{"compound": "AlBa2Ga3", "space_group": "No. 8", "method": "PBEsol with the coupling to phonons", "γ [mJ/(mol K²)]": 2.91}
{"compound": "cupric selenide", "space_group": "No. 216", "method": "PBEsol with the coupling to phonons", "γ [mJ/(mol K²)]": 5.96}
{"compound": "LiRh2Ru2", "space_group": "No. 166", "method": "PBEsol with the coupling to phonons", "γ [mJ/(mol K²)]": 10.58}
{"compound": "Ag2BaTl", "space_group": "No. 51", "method": "PBEsol with the coupling to phonons", "γ [mJ/(mol K²)]": 8.08}
{"compound": "LiAuGe", "space_group": "F-43m", "method": "PBEsol with the coupling to phonons", "γ [mJ/(mol K²)]": 4.90}
{"compound": "o-MAX AlC2Mo2Ti", "method": "PBEsol with the coupling to phonons", "γ [mJ/(mol K²)]": 10.04}
{"compound": "C2NbTi", "space_group": "No. 166", "method": "PBEsol with the coupling to phonons", "γ [mJ/(mol K²)]": 4.39}
{"compound": "BaSrHg", "space_group": "I4mm", "method": "PBEsol with the coupling to phonons", "γ [mJ/(mol K²)]": 8.61}